Crystal, Symmetry, Functional, Result
CoRbS3U, "Cmcm, orthorhombic", r2SCAN meta-GGA, EF-referenced center of mass of the occupied U 5f partial DOS -1.01 eV; S 3p orbital occupancy per atom 4.7; EF-referenced center of mass of the occupied S 3p partial DOS -3.84 eV
BiNiPt5, "P4/mmm, tetragonal", r2SCAN meta-GGA, EF-referenced center of mass of the occupied Bi 6p partial DOS -4.06 eV